formula & symmetry & theory & mean force-constant self-term for K [N/m] & mean force-constant self-term for Co [N/m] & mean force-constant self-term for H [N/m] & mean force-constant self-term for P [N/m] & mean force-constant self-term for O [N/m] \\
\hline
K2Co(HPO3)2·2H2O & C2/m, #12 & r2SCAN+U & 43 & 183 & 226 & 980 & 385 \\